{"compound": "clean Au(111) single-crystal surface", "system": "ordered monolayer of the amine C12H27N (R-NH2 → RNH2*, R = dodecyl), grafting density 3.92 molecules/nm², 2 per simulation cell", "method": "rev-vdW-DF2", "remark": "without the herringbone reconstruction", "number of gauche bonds in the tails [per cell]": 0, "mean number of bonds to the surface [per molecule]": 1, "mean bond length from the molecule's N to the surface's Au [Å]": 2.46}
{"compound": "clean MgO(100) surface", "system": "ordered monolayer of the phosphonic acid C4H11O3P (R-PO(OH)2 → RPO3H* + H*, R = butyl, H* on a surface anion), grafting density 3.79 molecules/nm², 1 per simulation cell", "method": "rev-vdW-DF2", "number of gauche bonds in the tails [per cell]": 0, "mean number of bonds to the surface [per molecule]": 2, "mean bond length from the molecule's O to the surface's Mg [Å]": 2.05}
{"compound": "clean monoclinic ZrO2(-111)", "system": "ordered monolayer of the thiol C11H24OS (R-SH → RS* + H*, R = 11-hydroxyundecyl, H* on a surface anion), grafting density 2.25 molecules/nm², 1 per simulation cell", "method": "rev-vdW-DF2", "number of gauche bonds in the tails [per cell]": 0, "mean number of bonds to the surface [per molecule]": 2, "mean bond length from the molecule's S to the surface's Zr [Å]": 2.75}
{"compound": "clean TiN(100) surface", "system": "ordered monolayer of the phosphonic acid C12H24F3O3P (R-PO(OH)2 → RPO3H* + ½ H2, R = 12,12,12-trifluorododecyl), grafting density 4.48 molecules/nm², 2 per simulation cell", "method": "rev-vdW-DF2", "number of gauche bonds in the tails [per cell]": 0, "mean number of bonds to the surface [per molecule]": 2, "mean bond length from the molecule's O to the surface's Ti [Å]": 2.07}
{"compound": "clean h-La2O3(0001) surface", "system": "ordered monolayer of the phosphonic acid C18H39O3P (R-PO(OH)2 → RPO3H* + H*, R = octadecyl, H* on a surface anion), grafting density 4.99 molecules/nm², 2 per simulation cell", "method": "rev-vdW-DF2", "remark": "protons moved, so the layer isn't quite the equation's product; includes a rearrangement of the surface", "number of gauche bonds in the tails [per cell]": 0, "mean number of bonds to the surface [per molecule]": 5, "mean bond length from the molecule's O to the surface's La [Å]": 2.70}
{"compound": "bare β-Ga2O3(010)", "system": "ordered monolayer of the thiol C8H18S (R-SH → RS* + H*, R = octyl, H* on a surface anion), grafting density 4.37 molecules/nm², 3 per simulation cell", "method": "rev-vdW-DF2", "number of gauche bonds in the tails [per cell]": 0, "mean number of bonds to the surface [per molecule]": 1.33, "mean bond length from the molecule's S to the surface's Ga [Å]": 2.34}
{"compound": "bare β-Mo2N(001)", "system": "ordered monolayer of the thiol C12H26S (R-SH → RS* + ½ H2, R = dodecyl), grafting density 3.69 molecules/nm², 2 per simulation cell", "method": "rev-vdW-DF2", "remark": "r2SCAN+rVV10's magnetism here may be an artefact", "number of gauche bonds in the tails [per cell]": 0, "mean number of bonds to the surface [per molecule]": 3, "mean bond length from the molecule's S to the surface's Mo [Å]": 2.57}
{"compound": "bare Ir(111)", "system": "ordered monolayer of the alcohol C18H38O (R-OH → RO* + ½ H2, R = octadecyl), 4.49 molecules per nm², 2 per cell", "method": "rev-vdW-DF2", "number of gauche bonds in the tails [per cell]": 0, "mean number of bonds to the surface [per molecule]": 2, "mean bond length from the molecule's O to the surface's Ir [Å]": 2.16}
{"compound": "clean RuAl(110) surface", "system": "ordered monolayer of the carboxylic acid C7H5F9O2 (R-COOH → RCOO* + ½ H2, R = 1H,1H,2H,2H-perfluorohexyl), grafting density 2.66 molecules/nm², 1 per simulation cell", "method": "rev-vdW-DF2", "remark": "r2SCAN+rVV10's magnetism here may be an artefact", "number of gauche bonds in the tails [per cell]": 0, "mean number of bonds to the surface [per molecule]": 2, "bond length from the molecule's O to the surface's Al [Å]": 1.90, "bond length from the molecule's O to the surface's Ru [Å]": 2.13}
{"compound": "clean GaN(10-10) surface", "system": "ordered monolayer of the phosphonic acid C8H19O3P (R-PO(OH)2 → RPO3H* + H*, R = octyl, H* on a surface anion), grafting density 2.43 molecules/nm², 2 per simulation cell", "method": "rev-vdW-DF2", "remark": "protons moved, so the layer isn't quite the equation's product", "number of gauche bonds in the tails [per cell]": 0, "mean number of bonds to the surface [per molecule]": 2, "mean bond length from the molecule's O to the surface's Ga [Å]": 1.85}
{"compound": "bare CoSi2(111), ending in a Si-Co-Si trilayer", "system": "ordered monolayer of the carboxylic acid C5H10O2 (R-COOH → RCOO* + ½ H2, R = butyl), grafting density 5.47 molecules/nm², 2 per simulation cell", "method": "rev-vdW-DF2", "remark": "includes a rearrangement of the surface", "number of gauche bonds in the tails [per cell]": 0, "mean number of bonds to the surface [per molecule]": 2, "mean bond length from the molecule's O to the surface's Si [Å]": 1.83, "bond length from the molecule's O to the surface's Co [Å]": 2.02}
{"compound": "clean monoclinic HfO2(001)", "system": "ordered monolayer of the carboxylic acid C12H25NO2 (R-COOH → RCOO* + H*, R = 11-aminoundecyl, H* on a surface anion), grafting density 2.53 molecules/nm², 2 per simulation cell", "method": "rev-vdW-DF2", "remark": "includes a rearrangement of the surface", "number of gauche bonds in the tails [per cell]": 0, "mean number of bonds to the surface [per molecule]": 2, "mean bond length from the molecule's O to the surface's Hf [Å]": 2.18}
{"compound": "hydroxylated rutile SnO2(110), with 4.7 terminal OH and 4.7 bridging OH per nm²", "system": "ordered monolayer of the silanetriol C18H40O3Si (O-H* + R-Si(OH)3 → O-Si(OH)2R* + H2O, R = octadecyl), grafting density 4.66 molecules/nm², 2 per simulation cell", "method": "rev-vdW-DF2", "remark": "sensitive to the slab's thickness; the silanes aren't cross-linked", "number of gauche bonds in the tails [per cell]": 0, "mean number of bonds to the surface [per molecule]": 1, "mean bond length from the molecule's Si to the surface's O [Å]": 1.65}